Computed values

PBEsol, with the gap widened to HSE06's predicts that monoclinic ordered W$_{0.5}$Mo$_{0.5}$Se$_{2}$ in Pm (carriers: electrons) has an electronic dielectric constant with a scissor shift to the HSE06 band gap of 12.7 and an ε$_{static}$ (E$_{g}$ widened to the HSE06 value) of 13.1.